C2H2(ads) → 2 CH(ads) on NiAl(100) with Al termination by optB88-vdW//rev-vdW-DF2 (remark: not checked against measurements) → reaction energy (each species adsorbed separately) -0.15 eV
dissociation of adsorbed CH3CCH into adsorbed CH2CCH and H on the Hf/N-terminated HfN(100) surface by rev-vdW-DF2 (remark: not checked against measurements) → reaction energy (each species adsorbed separately) -0.27 eV
adsorbed CCCHC(C)O → adsorbed CCCHCC + adsorbed O on θ-CuAl2(101) with Al/Cu termination by RPBE//rev-vdW-DF2 (remark: not checked against measurements) → reaction energy (each species adsorbed separately) -0.38 eV
surface step ZrCl4* + AlI3* → AlClI3* + ZrCl3* at the Al-terminated (110) facet of D0_23-type ZrAl3 by optB88-vdW//rev-vdW-DF2 (remark: this method puts whole depositions too far uphill) → reaction energy (each species adsorbed separately) 1.46 eV
CH3CH2I* dissociation to CH3CHI* + H* on PF3/Ir(111) with 2.9 PF3 species/nm², 1.03 nm² cell by rev-vdW-DF2 (remark: not checked against measurements; an adsorbed state may be short-lived) → reaction energy (each species adsorbed separately) 0.19 eV
SiF2N(CH3)2* → N(CH3)2* + SiF2* on Si-terminated Mo5Si3(110) by RPBE//rev-vdW-DF2 (remark: not checked against measurements) → reaction energy (each species adsorbed separately) -0.28 eV
reaction of adsorbed SiH4 with adsorbed Cl to give adsorbed SiH3 and adsorbed HCl on Mo(321) pre-covered with 7.2 Cl atoms per nm², 1.11 nm² cell by RPBE//rev-vdW-DF2 (remark: not checked against measurements; an adsorbed state may be short-lived; it may split as it lands) → reaction energy (each species adsorbed separately) 0.01 eV
MgSiO3 with an amorphous structure, reaction Si-O + HBr → Si-Br + H-O of one molecule with one Si-O bond, at one 1.61 Å bond picked as typical, with the attacked Si bonded to 4 O, and the leaving O to 1 Si and 2 Mg at angles of 112° and 125° to the bond by rev-vdW-DF2 on r²SCAN+rVV10 geometries (remark: the same calculation in r2SCAN+rVV10 missed its lab check on reaction energies; a learned potential made the glass; other bonds change too; the search is unsure in glasses with a metal; the molecule splits at another bond first; counted from a lower form of the glass) → reaction energy (from the free gas and the empty glass, negative if favourable) 1.43 eV
fluorinated β-Ga2O3(010) with 11.6×10¹⁴ F/cm², ligand transfer F* + TiCl4 → Cl* + TiFCl3, which hands Cl to a top Ga atom (originally bonded to 3 F and 2 O; already with 1 Cl in place of as many F), 1.37 nm² cell by ωB97M-V//r²SCAN+rVV10 (remark: not checked against measurements; the ligand ends on another atom; the surface is metastable, as it has a lower form) → reaction energy (from the most strongly bound state found to the separated products) 1.42 eV
splitting of surface-bound Al(N(CH3)3) into Al and N(CH3)3 adsorbates on a Ni2Al3(10-11) slab terminated by a layer of aluminum by rev-vdW-DF2 (remark: this method puts whole depositions too far uphill) → reaction energy (each species adsorbed separately) -0.09 eV
ZrO2(001) (monoclinic, clean surface), etch step *OH + *OH → *O + H2O(g) (H2O forming from OH and a neighbouring OH; once the site has reacted with 2 HF), 1.07 nm² cell by r²SCAN+rVV10 (remark: not checked against measurements; other bonds change too; the initial surface may have a lower form; the surface is metastable, as it has a lower form) → reaction energy (to the separated products, at the best site found) 2.01 eV
elementary step CHNH2* + * → CNH2* + H* on Pt(111) by RPBE//rev-vdW-DF2 (remark: not checked against measurements) → reaction energy (each species adsorbed separately) -0.50 eV
GeSe2 with an amorphous structure, reaction Se-Se + HCl → Se-Cl + H-Se of one molecule with one Se-Se bond, at one 2.44 Å bond picked as typical, with the attacked Se bonded to 1 Ge and 1 Se, and the leaving Se to 1 Ge and 1 Se at an angle of 93° to the bond by r²SCAN on r²SCAN+rVV10 geometries (remark: the same calculation in r2SCAN+rVV10 missed its lab check on reaction energies; a learned potential made the glass) → reaction energy (from the free gas and the empty glass, negative if favourable) 0.91 eV
amorphous Si3N4 surface with 4.3 F/nm² and 4.3 NH/nm², etch step (*N)2(*NH)SiF + CHF3(g) → (*N)2SiF2 + *NH(CHF2) (CHF3 breaking the Si-N back bond (to *NH)), at the Si that starts bonded to F at 1.59, N at 1.69, N at 1.80 and N at 1.84 Å, whose 1.69 Å bond breaks, 1.16 nm² cell by HSE06-D3(BJ)//r²SCAN+rVV10 (remark: not checked against measurements; one patch of a glass that a learned potential made; one site of one small amorphous model; other bonds change too; the surface is metastable, as it has a lower form) → reaction energy (from the separated reactants to the product, at the best site found) 1.64 eV
LaF3(0001), ligand transfer F* + Al(CH3)2(OCH3) → OCH3* + AlF(CH3)2, which hands OCH3 to a top La atom (originally bonded to 9 F), 1.33 nm² cell by r²SCAN+rVV10 (remark: not checked against measurements; other bonds change too) → reaction energy (from the separated reactants to the separated products) -0.05 eV, reaction energy (from the separated reactants to the adsorbed products, before desorption) -2.07 eV, desorption energy of the gaseous product 2.02 eV
HfO2(-111) (monoclinic, chlorinated surface, 9.2 Cl/nm²), ligand transfer Cl* + HI → I* + HCl, which hands I to a top Hf atom (originally bonded to 4 O and 3 Cl), 1.31 nm² cell by ωB97M-V//r²SCAN+rVV10 (remark: not checked against measurements; a far lower form of the product probably exists; includes the strain of a crowded layer; the product has a lower form) → reaction energy (from the separated reactants to the separated products) 1.79 eV, desorption energy of the gaseous product 0.67 eV
reaction ZrF* + H* → Zr* + HF* on Si-terminated ZrSi2(021) (axes c < a < b) by RPBE//rev-vdW-DF2 (remark: this method puts whole depositions too far uphill) → reaction energy (each species adsorbed separately) 2.54 eV
CH3OH* dissociation into CH3O* + H* on the Rh(211) surface at an acac coverage of 1.7 nm⁻², 1.78 nm² cell, acac: acetylacetonate by rev-vdW-DF2 (remark: not checked against measurements) → reaction energy (each species adsorbed separately) -0.27 eV
the reaction SiH2Cl2* → SiH2Cl* + Cl* on Si-terminated tetragonal WSi2(112) precovered with 18.5 W per nm², 1.24 nm² cell by RPBE//rev-vdW-DF2 (remark: not checked against measurements; the surface itself rearranges; an adsorbed state may be short-lived; it may split as it lands; the layer is metastable) → reaction energy (each species adsorbed separately) -1.27 eV
otherwise H-terminated Si(110), reaction Cl* + H* → HCl(g) (recombinative desorption) at two top atoms that face each other across a trough (Si-Cl and Si-H), 1.25 nm² cell by r²SCAN+rVV10 (remark: not checked against measurements) → reaction energy (to the separated products) 3.12 eV, reaction energy (to the adsorbed products, before desorption) 2.89 eV, desorption energy of the gaseous product 0.22 eV
Nb2O5 with an amorphous structure, reaction Nb-O + CH3OH → Nb-OCH3 + H-O of one molecule with one Nb-O bond, at one 1.8 Å bond picked for a low product, with the attacked Nb bonded to 5 O, and the leaving O to 2 Nb at an angle of 142° to the bond by PBE0-D3(BJ) on r²SCAN+rVV10 geometries (remark: the same calculation in r2SCAN+rVV10 missed its lab check on reaction energies; a learned potential made the glass; other bonds change too; the search is unsure in glasses with a metal; the attacked bond doesn't fully break) → reaction energy (from the free gas and the empty glass, negative if favourable) -0.56 eV
elementary step CHCCH2O* + * → CHCCHO* + H* on Co(0001) by rev-vdW-DF2 (remark: not checked against measurements) → reaction energy (each species adsorbed separately) -0.15 eV
the reaction SiH3Cl* → SiH3* + Cl* on Si-terminated C54-TiSi2(111) precovered with 5.9 I per nm², 1.36 nm² cell by rev-vdW-DF2 (remark: not checked against measurements; the surface itself rearranges; the layer has a lower arrangement that the search missed) → reaction energy (each species adsorbed separately) -0.36 eV
hydroxylated bixbyite Y2O3(111), with 3.1 bridging OH per nm², etch step HBr(g) → Br (on 1 Y) + H (on 1 O) (HBr splitting its H-Br bond, starting over Y and O), 1.94 nm² cell by HSE06-D3(BJ)//r²SCAN+rVV10 (remark: not checked against measurements) → reaction energy (from the separated reactants to the product) -2.57 eV
the reaction Mo((CH3)3CN)(N(CH3)2)2* → Mo(N(CH3)2)2* + (CH3)3CN* on Mo/Si-terminated tetragonal MoSi2(110) by RPBE//rev-vdW-DF2 (remark: this method puts whole depositions too far uphill) → reaction energy (each species adsorbed separately) -0.47 eV
Zn2SiO4 with an amorphous structure, reaction Zn-O + HCl → Zn-Cl + H-O of one molecule with one Zn-O bond, at one 3.36 Å bond picked for a low transition state, with the attacked Zn bonded to 3 O, and the leaving O to 1 Si and 2 Zn at angles of 64°, 113° and 139° to the bond by PBE0-D3(BJ) on r²SCAN+rVV10 geometries (remark: the same calculation in r2SCAN+rVV10 missed its lab check on reaction energies; a learned potential made the glass; other bonds change too; the search is unsure in glasses with a metal; the molecule falls apart with no barrier; the attacked bond doesn't fully break; counted from a lower form of the glass) → reaction energy (from the free gas and the empty glass, negative if favourable) -2.01 eV
dissociation of adsorbed BH3 into adsorbed BH2 and H on Cl-precovered Ru(0001) (6.9 Cl atoms per nm²), 1.02 nm² cell by r²SCAN+rVV10//rev-vdW-DF2 (remark: not checked against measurements) → reaction energy (each species adsorbed separately) -0.42 eV
non-crystalline SiO2 bearing 4.1 surface OH groups per nm², reaction O-H* + O-Zr(NEt2)3* → (O)2Zr(NEt2)2* + HNEt2 (later ligand exchange; following O-H* + Zr(NEt2)4 → O-Zr(NEt2)3* + HNEt2; the grafted Zr is bonded to one O of the surface), 1.45 nm² cell by r²SCAN+rVV10 (remark: not checked against measurements; one patch of a glass that a learned potential made) → reaction energy (to the separated products, at the best site found) -0.16 eV
otherwise H-covered 3C-SiC(001)-2×1, reaction H(g) + CH3* → CH2* + H2(g) (abstraction by a radical) at a surface Si atom, a neighbouring Si bears H, 1.52 nm² cell by RPBE//r²SCAN+rVV10 (remark: not checked against measurements) → reaction energy (from the separated reactants to the separated products) -0.40 eV, reaction energy (from the separated reactants to the adsorbed products, before desorption) -0.37 eV, desorption energy of the gaseous product -0.03 eV
the reaction Mo(NH2)(PF3)3* → Mo(NH2)(PF3)2* + PF3* on Mo/N-terminated β-Mo2N(001) by r²SCAN+rVV10//rev-vdW-DF2 (remark: this method puts whole depositions too far uphill) → reaction energy (each species adsorbed separately) 0.19 eV
Ta(110) bearing 0.8 terrace F per nm², etch step *TaOF + *F → TaOF2(g) (the Ta is an adatom, and takes F from the terrace), 1.23 nm² cell by rev-vdW-DF2//r²SCAN+rVV10 (remark: not checked against measurements; its electronic state is in doubt; the open-shell product is less sure) → reaction energy (to the separated products) 4.51 eV
the reaction SiH2Cl2* → SiH2Cl* + Cl* on Si-terminated PtSi(011) (axes b < a < c) precovered with 17.7 Pt per nm², 1.58 nm² cell by RPBE//rev-vdW-DF2 (remark: not checked against measurements; an adsorbed state may be short-lived; it may split as it lands) → reaction energy (each species adsorbed separately) -0.77 eV